## NH-decorated O vacancy near the interface of amorphous SiO₂ on a β-Ga₂O₃(-201) substrate, 1.0 Å into β-Ga₂O₃ from interface 1
HISS results
remark: one site in one model; shallow levels aren't counted; the passivant doesn't stay bonded at the defect
stable charge with the Fermi level at the VBM of β-Ga₂O₃: 1 e
thermodynamically stable charge state with Fermi level at the conduction band edge of β-Ga₂O₃: 0.00 e

## O vacancy with added S near the interface of amorphous Al₂O₃ on β-Ga₂O₃(-201), 1.1 Å into β-Ga₂O₃ from interface 1
HISS results
remark: one site in one model; shallow levels aren't counted
stable charge with the Fermi level at the VBM of β-Ga₂O₃: 2 e
thermodynamically stable charge state with Fermi level at the conduction band edge of β-Ga₂O₃: 0.00 e